{"formula": "In3 O8 Sc1 Sr2", "sg": "R-3m", "xc": "MACE-MPA-0 (machine-learned potential)", "lowest zone-centre optic mode frequency (negative when imaginary) [1/cm]": 90.00}
{"formula": "As5 Cu4 Y2", "sg": "I4/mmm", "case": "uniaxially strained by -0.8% along [110]", "xc": "MS-PBEl", "density of states N(E) averaged over approximately EF ± 0.4 eV [states/eV per atom]": 0.296}
{"formula": "As1 B4 N1 P2", "sg": "P3m1", "case": "at 2.5 GPa", "xc": "r²SCAN", "length of lattice vector a [Å]": 3.099, "c-axis length [Å]": 10.24, "mass per unit volume [g/cm³]": 3.787, "mean nearest-neighbour (NN) spacing [Å]": 1.829, "minimum first-shell distance around P [Å]": 1.908, "d_max from P to its first coordination shell [Å]": 1.969}
{"formula": "Cd1 P1 Pb1 Sb1", "sg": "I212121", "case": "at the lattice parameters of CdPbAsSb", "xc": "r²SCAN", "density of states N(E) averaged over approximately EF ± 0.2 eV [states/eV per atom]": 0.084}
{"formula": "Co1 Rh1 Sc1 Si2", "sg": "C2", "case": "uniaxially strained by -1% along [100]", "xc": "r²SCAN", "density of states N(E) averaged over approximately EF ± 0.4 eV [states/eV per atom]": 0.455, "ΔE vs. the undeformed cell [meV atom⁻¹]": 1.317, "uniaxial tensile stress (negative in compression) [GPa]": -2.988}
{"formula": "C1 La1 Mo2 Si2", "sg": "P4/mmm", "xc": "r²SCAN", "mass per unit volume [g/cm³]": 6.734, "mean nearest-neighbour (NN) spacing [Å]": 2.336, "length of lattice vector a [Å]": 4.238, "c-axis length [Å]": 5.478, "avg. NN distance at the Mo site (2 neighbors) [Å]": 2.119}
{"formula": "Mn4 Sb3 Sn1", "sg": "P-6m2", "case": "120° magnetic spiral", "xc": "LDA", "remark": "doubtful", "energy relative to the solution from a ferromagnetic initial guess [meV per Mn atom]": 34.83}
{"formula": "Nb1 S1 Ti1", "sg": "P4/nmm", "xc": "LDA", "density of states N(E) averaged over approximately EF ± 0.2 eV [states/eV per atom]": 0.614}
{"formula": "H2 I1 Na1", "sg": "P21/m", "xc": "rev-vdW-DF2", "ΔHf [eV per atom]": -0.74}
{"formula": "Ca1 F5 Ga1", "sg": "C2/m", "xc": "HSE06", "calculated band gap [eV]": 8.40}
{"formula": "Al2 Cu1 Li1 S2 Se2", "sg": "C2", "xc": "PBEsol+D3", "ΔHf [eV per atom]": -1.02}
{"formula": "Al1 Ga1 In1 Te4", "sg": "P-4", "case": "P-4-ordered, unlike-pair fraction 67%", "xc": "PBEsol", "mass per unit volume [g/cm³]": 5.137, "mean nearest-neighbour (NN) spacing [Å]": 2.680, "length of lattice vector a [Å]": 6.434, "c-axis length [Å]": 11.28}